Computed values

According to DFT-r2SCAN, K1 P2 Pd2 (space group C2/m) has an absorption of a small sphere in water (400 to 700 nm) of 14 μm²/μm³ and an absorption of a small sphere in water (700 to 1350 nm) of 7.2 μm²/μm³. According to DFT-r2SCAN, In5 Ru2 Y4 (space group P2/m) has an absorption of a small sphere in water (400 to 700 nm) of 21 μm²/μm³ and an absorption of a small sphere in water (700 to 1350 nm) of 4.6 μm²/μm³. According to DFT-r2SCAN, ZrTaCo2Ir2Zn2 (space group P-4m2) has an absorption of a small sphere in water (400 to 700 nm) of 10 μm²/μm³ and an absorption of a small sphere in water (700 to 1350 nm) of 5.3 μm²/μm³. According to DFT-r2SCAN, Y6CoIn2 (space group Fm-3m) has an absorption of a small sphere in water (400 to 700 nm) of 17 μm²/μm³ and an absorption of a small sphere in water (700 to 1350 nm) of 5.9 μm²/μm³.